NaBaAgSnSe4 in I-4, #82 by TM -> direction-averaged hole mass mh (harmonic mean) 0.899 m_e
AgIn in P63/mmc by r2SCAN -> density 8.134 g/cm^3, mean nearest-neighbour (NN) spacing 2.847 angstrom, lattice parameter along the a axis 4.305 angstrom, unit-cell parameter c 5.666 angstrom, mean distance d_avg of the 8 nearest atoms from the Ag site 2.854 angstrom